- OH-terminated α-cristobalite SiO2(101) with 4.9 single Si-OH groups per nm², band of the C-C stretch of CH2 bonded to two C (mixed with the skeletal bend at CH2 bonded to two C; C-C stretch of CH2 bonded to C and N; one mode per cell) at the reacting site after the step O-H* + SiMe3(NC4H8) → O-SiMe2(NC4H8)* + CH4, 1.6 nm² supercell: DFT-PBEsol (remark: not checked against measurements; the product may have lower forms; rough, from few k-points) IR band intensity per simulation cell (sum over both field directions parallel to the surface) 9.5 km/mol
- a-Al2O3-coated a-In3GaZn2O8, Al atom (bonded to 4 O at 1.80 to 2.18 Å and 1 S at 2.33 Å; bonded to the added S; 1.5 Å into the amorphous Al2O3 from the interface) at an O vacancy with added S (charge 0; 0.4 Å into the amorphous Al2O3 from the interface) in a stack: r2SCAN ΔSCF on HSE06 geometries (remark: atoms' shifts narrowly missed their lab check; one small model of the interface; includes a wider rearrangement of the stack; the frozen core made Al's shifts 12% off in test molecules) Al 2p core-level shift with respect to the mean binding energy in the interior of a-Al2O3 without the defect 0.40 eV
- TaSi2 [No. 180], Fe diffusing by the vacancy mechanism, occupying the Ta lattice site, associated with a missing Ta atom: RPBE on r2SCAN geometries (remark: not checked against measurements) solute–vacancy binding energy (positive = attractive) 0.19 eV
- otherwise clean GaAs(001)-β2(2×4) surface, reaction AsH3(g) + CH3* → AsH2* + CH4(g) (exchange with a surface group; the molecule's H atom bonds to the surface group's C atom, and the rest of the molecule stays on the surface) at a surface Ga atom at the trench's edge, neighbouring As site occupied by H, cell area 2.55 nm²: rev-vdW-DF2//r2SCAN+rVV10 (remark: not checked against measurements) overall reaction energy, from separated reactants to separated products -0.43 eV, energy change from the separated reactants to the separated products, at the energetically preferred site found -0.94 eV, pre-desorption reaction energy, from separated reactants to adsorbed products -0.60 eV, desorption energy E_des (gaseous product) 0.18 eV
- gas-phase dissociative electron attachment e⁻ + Y(OH)(OEt)2 → Y(OEt)2 + OH⁻: CCSD(T)//ωB97X-D3(BJ) (remark: not checked against measurements) thermochemical reaction threshold ΔE(0 K) 3.52 eV
- amorphous Ru48Si12O40 (a-Ru48Si12O40), melt-quench model: DFT-PBEsol (remark: its elements have begun to separate, so it may depend on the cell's size; not fully relaxed; a learned potential made the glass) DOS(E_F) 0.57 states/(eV atom)
- zinc-blende GaP [F-43m], Te on P's site next to interstitial H, charge +1, spin 1/2, about Cs symmetry: DFT-HSE06 (remark: this charge is never the stable one) total spin population on the Ga atoms 0.47 electrons, total spin population on the H atoms 0.20 electrons, total spin population on the P atoms 0.32 electrons, total spin population on the Te atoms 0.01 electrons
- the reaction CH3N* → CH2N* + H* on Al/Cu-terminated θ-CuAl2(101): rev-vdW-DF2 (remark: this method missed its lab check) energy barrier for the surface reaction from the adsorbed initial state 1.36 eV